First-principles data

1. BaSiCl6 (Fm-3m): MGGAC conduction-band effective mass 0.60 mₑ
2. Zr2SnS6 (P-3m1), -3.6% biaxial strain in the (0001) plane: HSE06+D3 conduction-band effective mass 0.51 mₑ
3. InGa3P4 (P3m1), -3% biaxial strain in the (10-10) plane, other dimensions held: r2SCAN+rVV10 (remark: doubtful) conduction-band effective mass 0.34 mₑ
4. monoclinic Y2O3 (C2/m), at 20 GPa: LDA (remark: doubtful) conduction-band effective mass 1.36 mₑ
5. hexagonal Ba2TlPCl2 (P-6m2), +4.5% isotropic strain within the (0001) plane: GGA-PBEsol conduction-band effective mass 0.30 mₑ
6. trigonal K2PtC6N6 (P-31m): GGA-PBEsol conduction-band effective mass 4.07 mₑ
7. triclinic C10H6S2 (P-1), under an applied pressure of 1.5 GPa: SCC-DFTB+LJ (tight binding) (remark: doubtful) conduction-band effective mass 4.41 mₑ
8. delafossite InAgO2 (R-3m): SCAN conduction-band effective mass 0.31 mₑ